crystal  case  functional  remark  mean ICOHP in the starting surface of the germanium–germanium back bonds that remain intact, surface Ge subsequently bonded to 3 added F [eV]  post-modification mean ICOHP of surviving Ge-Ge back bonds at surface Ge bonded to 3 added F [eV]
F-covered Ge(100) at 12.5 F atoms/nm², starting from the clean p(2×2) buckled-dimer surface  1.28 nm² supercell  r2SCAN+rVV10  a rebuilt layer, which a real surface needn't reach; from a provisional projection  -4.96  -5.62